Calculations on a neutral Ag vacancy in Rb2AgVTe2Se2 (Fdd2) (Ag-rich) with r²SCAN+rVV10 yield a ΔEf of 0.88 eV.

Calculations on Ni₃Al₉O₁₆ (#1) with r²SCAN (remark: the magnetic order is undecided) yield a total magnetic moment per atom of 0.04 Bohr magnetons per atom.

With r²SCAN+rVV10, we obtain for CrICl (#59) a bulk modulus K of 16 GPa.

Calculations on Na5Au3Hf4O12 (C2/m) with r²SCAN yield a density ρ of 8.30 g/cc, an energy above the lowest-energy combination of other phases of 39 meV atom⁻¹ and a cohesive energy per atom of 5.62 eV per atom.